DFT results

With LAK on r2SCAN geometries, we obtain for a Ga atom (neighbours O at 1.89, 1.93, 1.94 and 1.99 Å; H at 1.62 Å; nearest metal Ga at 2.78 Å; 1.62 Å from the defect) at an O vacancy holding one H (charge 0; as H on metal; the missing O was bonded to 3 Ga; nearest metals Ga at 1.8 Å, Ga at 2.0 Å, Ga at 2.2 Å, Ga at 3.2 Å and Ga at 3.3 Å) in Ga2O3 (amorphous) (remark: a learned potential made the glass; this form is never the stable one in HSE06) a net s spin on the atom (in its PAW sphere) of 0.023 electrons, a net p spin on the atom (in its PAW sphere) of 0.024 electrons and a net d spin on the atom (in its PAW sphere) of 0.003 electrons.